r2SCAN+D3(BJ) predicts that a two-dimensional crystal of ZrBrCl (P2_1/m) (2-layer stack) has an E_vac − E_VBM of 4.56 eV. PET-MAD-S 1.6 (machine-learned potential) gives Al substituting for Ge (site 3 of 3) in SnGe5Te6 (Pm) (1 in 10) an energy of substitution of -0.44 eV.